Calculated properties

As dangling bond, one As, one Ga and one In backbond, near the Al2O3/In0.5Ga0.5As(001) interface with As-terminated In0.5Ga0.5As, 1.3 Å into the In0.5Ga0.5As from interface 1, the upper As-terminated (001) face of In0.5Ga0.5As against Al2O3, total charge 0, reaction: As-H + H2O → As-OH + H2 by r²SCAN+rVV10 (remark: one path at one site in one model; an end point may not be fully relaxed; more than one step, with one saddle converged; not checked against measurements) → energy of the transition state relative to the neutral passivated site alone and H2O in the gas 0.98 eV